As2Cs2In2O7 in Imm2; r2SCAN; hole effective mass along the b axis 1.9 mₑ; hole effective mass along a 17 mₑ
La4Rh4O11 in Pm; r2SCAN; second-order elastic constant C44 65.5 GPa; second-order elastic constant C55 107 GPa; second-order elastic constant C66 47.9 GPa; second-order elastic constant C15 -7.4 GPa; second-order elastic constant C25 -13.4 GPa; second-order elastic constant C35 -4.0 GPa